Simulation summary

According to SOGGA11, Pt5NiSb in P4/mmm has a magnetic moment per atom of 0.00 μB per atom.
According to SCAN+rVV10, LaCo12B6 in R-3m has a magnetic moment per atom of 0.47 μB per atom. In the lab, LaCo12B6 (R-3m) shows a saturation moment per atom of 0.285 μB (5 K, at 5 T).
At the PBEsol+SOC level, NpAs2 in Cmce shows a magnetic moment per atom of 1.02 μB per atom.
At the MS-PBEl level, Heusler MnCo2Si (+1% biaxial strain in the (111) plane) shows a magnetic moment per atom of 1.25 μB per atom. Experimentally, unstrained MnCo2Si (L2_1 Heusler, Fm-3m) has a saturation moment per atom of 1.25 μB.